According to rev-vdW-DF2//r2SCAN+rVV10, the etch step (*Si)(*SiH)2SiH + MeOH(g) → (*Si)(*SiH)2Si(OCH3) + H2(g) (MeOH replacing H) on Si(110) with a single hydrogen atom chemisorbed on each first-layer silicon atom (1.25 nm² cell) (remark: not checked against measurements) has an adsorption energy before reaction (negative if bound) of -0.21 eV, a reaction energy (from the separated reactants to the separated products) of -0.73 eV, a reaction energy (from the separated reactants to the adsorbed products, before desorption) of -0.78 eV and a desorption energy of the gaseous product of 0.05 eV.